DFT results

We ran revTPSS on HfZrNb2Se6Te2 [Pm] (remark: doubtful: it includes the strain energy of another functional's geometry) and found that its E_mix (ref. HfNbSe3Te and ZrNbSe3Te, both Pm) is 2.546 meV atom⁻¹.